Calculated properties

When tetragonal TiNbVBi in I4/mmm (biaxially strained by -0.5% in the (100) plane) is calculated with MGGAC, the near-Fermi-level density of states (DOS, window half-width ≈ 0.2 eV) is 0.705 states/eV per atom.